DD-r²SCANH gives Be2Cd2ZnHgS6 (space group #8) (+1.5% shear strain between [100] and [010]) a calculated lowest direct band-gap energy E_dir of 2.803 eV. HSE06 predicts that Sr4ZnCdP2As2 (space group Pm) has an average distance d_avg from Zn to the 3 nearest atoms of 2.474 Å and an average distance d_avg from Cd to the 3 nearest atoms of 2.602 Å. SCAN+rVV10 gives TaMoAs2 (space group #44) (-1% biaxial strain in the (100) plane) a calculated energy gap of 0.00 eV. HSE06 gives Ta2Ru (space group #140) a mean density of states in a window of roughly ±0.2 eV centred on E_F of 0.668 states/eV per atom. r2SCAN predicts that platinum monogermanide (PtGe) (space group #156) has a theoretical density of 11.91 g/cc, an avg. NN distance r_NN of 2.453 Å, a lattice constant a of 4.198 Å, a c of 7.340 Å and a mean bond length between the Pt site and its 4 nearest neighbours of 2.525 Å. PBEsol predicts that MoWN2 (space group P-6m2) has a ΔE_f of -0.12 eV/atom. optB86b-vdW gives In3Al3P5N (space group #156) (remark: doubtful: it includes the strain energy of another functional's geometry) a ΔE_f of -0.37 eV/atom. RPA@r²SCAN predicts that ZrPbO4 (space group #119) (remark: doubtful: the cell and its end members may not have kept one structure) has an energy relative to the composition-weighted average of PbO2 and ZrO2 in their I41/amd forms of 27.62 meV per atom. HSE06 gives TaWSe2Te2 (space group #156) a mean density of states in a window of roughly ±0.2 eV centred on E_F of 0.388 states/eV per atom. PBEsol predicts that Li2GaAlSe4 (space group #121) has an electron effective mass m* of 0.20 m_0. r2SCAN gives Ta4CO (space group #12) a volume per atom of 13.6 Å3/atom. r²SCAN+SOC predicts that TiNi4Ga (space group #65) has a mean density of states in a window of roughly ±0.2 eV centred on E_F of 0.754 states/eV per atom.